r2SCAN gives ZnHg₂CdTe₄ (space group I4̄) a hole eff. mass (directional harmonic avg.) of 0.091 m_0. r2SCAN predicts that V2Al5Fe (space group Cmmm) (at 2.5 GPa) has a magnetic moment of 0.63 μB per atom. PBEsol predicts that Mg₄SiGe₃P₂As₆ (space group P1) ([001] axis strained uniaxially by +0.75%) has a m_e* of 0.14 m_0. r2SCAN gives LaCaSrBaTe₄ (space group P2/m) a Debye characteristic temperature from elastic data of 210.5 K. PET-OMAD-S (machine-learned potential) gives WTaZr (space group Imma) a volume per atom of 18.9 Å3/atom. LDA gives GaAu₂Fe (space group Fm3̄m) (remark: not the ground state) a volume per atom of 15.0 Å3/atom. RPA@r2SCAN gives WZrSrO₆ (space group P312) a heat of formation of -2.99 eV/atom. Stillinger-Weber (force field) gives HgCdSSe (space group Ima2) a volume per atom of 26.4 Å3/atom. r2SCAN predicts that Li2ReCl6 (space group P-31m) (remark: not the ground state; doubtful) has a m_e* of 3.09 m_0. LDA predicts that TaMo7 (space group P4/mmm) has a D(E) averaged from about 0.2 eV below to about 0.2 eV above E_F of 0.542 states/eV per atom. PBEsol predicts that SnAu (space group Cmmm) has a theoretical density of 12.37 g/cm3, a mean distance to the closest neighbouring atom of 2.985 angstrom, a lattice constant a of 4.768 angstrom, a length of lattice vector b of 4.945 angstrom, a length of lattice vector c of 3.593 angstrom and a smallest separation between any gold atom and another atom of 2.985 angstrom. Experiment gives SnAu (δ, P63/mmc) a density of 11.7 g/cm³. PBEsol gives Au2InSn (space group R3m) a heat of formation of -0.13 eV/atom.